Simulation summary

| compound | space group | theory | remark | top zone-centre optical mode [cm⁻¹] |
|---|---|---|---|---|
| Mn2CoPt2Cu3 | Amm2 | PET-OMat-S (machine-learned potential) | without LO-TO splitting | 239 |
| Ru₂FeAl | Fm-3m, #225 | MACE-MPA-0 (machine-learned potential) | not the ground state; without LO-TO splitting | 295 |